| crystal | symmetry | method | valence-band separation E_v1 − E_v2 [eV] |
|---|---|---|---|
| C₁₀H₃Br₂Cl₂IN₂ | P1 | r2SCAN+rVV10 | 0.18 |
| Tl₃TbEr₂Se₆ | C2/m | r2SCAN+rVV10 | 1.00 |
| Li3P11 | Cm | DFT (r2SCAN) | 0.46 |
| RbNa₂SbS₄ | I4̄2m | r2SCAN+rVV10 | 0.00 |
| BaBS₃ | P1 | r2SCAN+rVV10 | 0.22 |
| C40 moly disilicide | - | DFT (r2SCAN) | 1.16 |
| Rb2K3S3 | I4/m | r2SCAN+rVV10 | 0.00 |
| Sr₅CaS₆ | C2/m | r2SCAN+rVV10 | 0.00 |
| Be₄H₇Br | Pmn2₁ | DFT (r2SCAN) | 0.00 |
| SCl2 | P212121 | r2SCAN+rVV10 | 0.00 |
| Ca₃PdP₂ | Pnma | DFT (r2SCAN) | 0.00 |
| RaSrCaMoO6 | F-43m | DFT (r2SCAN) | 0.00 |
| Cs2NaLuBi2 | Ibam | r2SCAN+rVV10 | 0.53 |
| Ra₂CuO₂Cl | R3̄m | r2SCAN+rVV10 | 0.00 |
| Sr3OTe2 | C2/c | r2SCAN+rVV10 | 0.00 |
| BaPbSn₂Se₄ | P2/m | r2SCAN+rVV10 | 0.90 |
| KMgAsI₆ | P312 | r2SCAN+rVV10 | 0.01 |
| MgAl2Te4 | I-42m | r2SCAN+rVV10 | 0.00 |
| Cs₂LiPO₄ | Cmc2₁ | DFT (r2SCAN) | 0.00 |
| TlAg2SbCl6 | R-3 | r2SCAN+rVV10 | 0.46 |
| potassium hexahydroxostannate(IV) (K₂Sn(OH)₆) | R3̄ | DFT (r2SCAN) | 0.00 |
| half-Heusler LuNiBi | F-43m | DFT (r2SCAN) | 0.00 |
| CsK2ScCl6 | R3 | r2SCAN+rVV10 | 0.01 |
| C₁₄H₁₈ClN₃O₄ | P1̄ | r2SCAN+rVV10 | 0.14 |